{"compound": "the 180° domain wall on (110) in polar orthorhombic (Pca21) ZrO2", "system": "a twin that exchanges a and b, by the operation (b,-a,-c)", "method": "DFT-r2SCAN", "remark": "not checked against measurements", "polarisation jump ΔP across the wall, oxygen not leaving its cation tetrahedron [μC cm⁻²]": 103.1}
{"compound": "180° domain wall on the (10-10) plane in wurtzite CuI", "system": "the zigzag inversion boundary IDB*, at -3% biaxial strain across the polar axis", "method": "DFT-PBEsol", "remark": "not checked against measurements", "polarization change across the domain wall [μC cm⁻²]": 58.6}
{"compound": "180° ferroelectric domain wall parallel to (010) in the polar orthorhombic (Pca2_1) phase of HfO2", "system": "with the tetragonal pattern reversed and the polar layers shifted by half a cell", "method": "DFT-PBEsol", "remark": "not checked against measurements", "polarisation jump ΔP across the wall, oxygen not leaving its cation tetrahedron [μC cm⁻²]": 108.7}